First-principles data

BaHf(BO3)2 [R-3, #148]
functional: DD-RSH-CAM
calculated Eg (DD-RSH-CAM): 8.72 eV

L12 Ni3Al
functional: r²SCAN
bulk modulus K: 203 GPa
measured: bulk modulus = 174.3 GPa (γ')

Ba7Hf4Nb2O18N [I4/mmm]
functional: r²SCAN
maximum atomic magnetic moment μ_max: 0.16 μB
magnetization: 0.02 T
magnitude of the spin polarisation of the Fermi-level density of states: 22 %
min(E_non-FM) − EFM: 10 meV per magnetic atom

RbGaTe2 [I-42d, #122]
functional: r2SCAN+rVV10
surface energy weighted by Wulff facet area fractions: 0.34 J m⁻²
fraction of the Wulff shape covered by the predominant {hkl} family: 31 %
flatness of the minimum-surface-energy crystal shape: 1
equilibrium crystal shape (ECS) elongation: 1.09
ECS sphericity: 0.95
ΔEf (5 nm particle): -0.705 eV atom⁻¹

La4Se [P4/nmm, #129]
functional: r2SCAN+rVV10
ΔHf: -0.83 eV atom⁻¹

Sr8B7O2N11S4 [C2, #5]
functional: HSE06
calculated band gap: 1.68 eV

Ba7CuFe8As16O44 [Pm]
functional: r2SCAN+U
remark: the magnetic order is undecided
min(E_non-FM) − EFM: -161 meV per magnetic atom

AlSi29C29N [P31m, #157], C vacancy defect (Vac_C)
functional: the study of a defect (r2SCAN, against HSE06's band edges)
E_f(defect) at EF = (EV + EC)/2 for the most favorable chemical potentials: 2.94 eV

LiCuO2 (100) [P21/m, #11]
functional: r2SCAN+U+rVV10
surface energy: 0.31 J m⁻²

Si4SeS7 [Cccm, #66]
functional: r2SCAN+rVV10
D_calc: 2.33 g/cm3
signed distance to the hull of all other phases (positive above): 12 meV per atom
atomisation energy per atom: 4.32 eV atom⁻¹

ScFeP [P-62m, #189]
functional: r²SCAN
shear modulus μ: 96 GPa
Young's modulus: 231 GPa

TbNi4B (10-10) [P6/mmm, #191], spin-restricted
functional: r²SCAN
surface energy: 2.18 J m⁻²

Ac3P2S (010) [Immm, #71]
functional: r2SCAN+rVV10
electron work function: 2.35 eV

CaY3ZnGaSe8 (010) [Pmn21, #31]
functional: r2SCAN+rVV10
surface energy: 0.64 J m⁻²

Li3Mg2Zn2NbS8 (103) [P-4, #81]
functional: r²SCAN
surface energy: 0.48 J m⁻²

L21 Mn2TiSi (331)
functional: r²SCAN
electron work function: 3.76 eV

MgHg2Te3 [Cc]
functional: HSE06
calculated band gap: 1.05 eV

Ag12AuV11F72 [P2/m]
functional: r²SCAN
net magnetization: 0.00 μB per atom

YMoN2 [Pnma, #62], neutral N vacancy defect (Vac_N), N-rich regime
functional: r²SCAN
ΔEf: 2.23 eV

ScGa6 [P4/nbm, #125], H in an interstitial position (H_i)
functional: r²SCAN
binding energy of a single interstitial H atom: -0.53 eV
lattice volume expansion due to a single hydrogen interstitial: 5.9 Å3
change in total magnetization of the cell upon insertion of one H atom: 0.00 μB

NaHg11Zn5RuO18 [P1, #1]
functional: r²SCAN
shear modulus μ: 14 GPa
Young's modulus: 38 GPa

NaCuTe [P63/mmc, #194]
functional: r²SCAN
shear modulus μ: 20 GPa
Young's modulus: 51 GPa

Co8Rh [I4/mmm, #139]
functional: r²SCAN
shear modulus μ: 103 GPa
Young's modulus: 265 GPa

BaSrAlTaO6 [F-43m, #216]
functional: r2SCAN, quasi-harmonic to first order
mean linear thermal expansion coefficient at 300 K from r2SCAN: 8.2 ×10⁻⁶ K⁻¹
mean linear CTE (300–1000 K, r2SCAN): 9.6 ×10⁻⁶ K⁻¹
thermodynamic Gruneisen parameter γth at T = 300 K from the r2SCAN meta-GGA: 1.67
thermal pressure coefficient αK_T at 300 K calculated with r²SCAN: 4.38 MPa/K